First-principles data

Within DFT (r2SCAN), Zr3Pt2N2 (R-3m) is found to have an average volume per atom of 15.1 Å3/atom. PtPd2NaGeSi (Imm2) was studied in DFT (r2SCAN), where its computed electronic band gap equals 0.00 eV. Mn9Al (P21) was studied in DFT (r2SCAN) (remark: the magnetic order is undecided), where its max. atomic moment equals 3.80 μ_B, its saturation magnetic polarisation Js equals 0.00 T, its abs(P(EF)) equals 0.00 % and its magnetic energy difference ΔE = E_other − EFM (lowest-energy other order) equals -278 meV per magnetic atom. Within r2SCAN+rVV10, AcKTe2 (Fd-3m) is found to have a volumetric mass density of 5.33 g/cm^3, an energy relative to the most stable decomposition products of -107 meV atom⁻¹ and a cohesive energy of 4.19 eV per atom. Ta5Si4 (Pnma) (without spin polarization) was studied in DFT (r2SCAN), where its average volume per atom equals 15.5 Å3/atom. FeVO4 (iron vanadate) (P-1) was studied in r2SCANh, where its computed electronic band gap equals 3.16 eV. Measurements on FeVO4 (phase I, P-1) find a band gap of 2.1 eV. The (0 0 1) surface of TaSiAs (P4/nmm) was studied in DFT (r2SCAN), where its vacuum work function equals 5.21 eV. Within DFT (r2SCAN), the (0 0 1) surface of SnGa5La (P4/nmm) is found to have a specific surface energy of 0.17 J/m2.